At the r2SCAN on HSE06 geometries level, C on O's site next to Nb on Zr's site in monoclinic ZrO2 (P21/c) (charge 0, spin 1/2, on the O site with 4 Zr at a mean 2.21 Å, about C1 symmetry, nucleus: Zr with 6 O at 2.04 to 2.29 Å and 1 C at 2.38 Å, 2.38 Å from the atom with the most spin) (remark: hardly checked against measurements for such a metal; this charge is never the stable one; the isotropic part lacks core polarization; in a test radical the isotropic part was over 25% off the all-electron value) shows a b(⁹¹Zr) (axial hf coupling, A∥ = a + 2b) of -13.0 MHz.